Computed values

1. AgAu4Zn5 (P4/mmm): DFT-r2SCAN bulk modulus B0 130 GPa
2. IrPd5Zn6 (Cmmm): DFT-r2SCAN resistivity–mean free path product along the worst axis 15.2 ×10⁻¹⁶ Ω m²
3. Fr2TlLaI6 (Fm-3m): DFT-HSE06 theoretical E_gap 3.64 eV
4. L21 Fe2TiSn: DFT-r2SCAN theoretical band gap in the presence of spin-orbit coupling 0.00 eV
5. CdAt (P-3m1): r2SCAN+rVV10 conduction-band density-of-states effective mass 0.13 m₀, Nc at 300 K 1.2e+18 per cm³, splitting between the lowest and second-lowest conduction bands 2.07 eV, mh* 0.44 m₀, hole DOS mass mdh 1.3 m₀, effective density of states in the valence band at 300 K 3.8e+19 per cm³
6. Ba2LaNbO6 (C2/m): GW (G0W0 from r2SCAN) theoretical smallest direct band-gap energy Eg,dir 5.05 eV, Z factor at the valence band edge 0.75, CBM quasiparticle weight Z 0.80, theoretical band gap in the presence of spin-orbit coupling 4.94 eV, theoretical spin-orbit-corrected direct band-gap energy 5.05 eV
7. NaCuPd2F8 (C2/m): r2SCAN+U maximum spin moment within an atomic sphere 0.79 μB
8. TiAu4Zn (C2/m): DFT-r2SCAN unscreened plasma frequency 4.12 eV, root-mean-square Fermi velocity 5.62 ×10⁵ m/s, ρ0λ product 17.4 ×10⁻¹⁶ Ω m², lowest Drude plasma frequency 3.16 eV, max. plasma freq. 4.70 eV, resistivity scaling figure of merit ρλ for the best axis 12.6 ×10⁻¹⁶ Ω m²
9. Ag3InF6 (R-3c): DFT-r2SCAN mh (∥ ab) 14 m₀, hole effective mass along the c axis 22 m₀
10. C25H30Cl2FeN6O8 (P1): r2SCAN+rVV10 me* 4.60 m₀
11. Rb2Fe2O(AsO4)2 (Pnma): r2SCAN+U shifted to the HSE06 gap refractive index along the a axis at 589 nm 1.87, n (E ∥ b, λ = 589 nm) 1.85, refractive index n in the crystallographic c direction at λ = 589 nm 1.80
12. Ti3Mo2Au (P4/mmm): DFT-r2SCAN unscreened plasma frequency 4.48 eV, root-mean-square Fermi velocity 3.67 ×10⁵ m/s, ρ0λ product 9.60 ×10⁻¹⁶ Ω m², lowest Drude plasma frequency 3.43 eV, max. plasma freq. 4.93 eV, resistivity scaling figure of merit ρλ for the best axis 8.02 ×10⁻¹⁶ Ω m²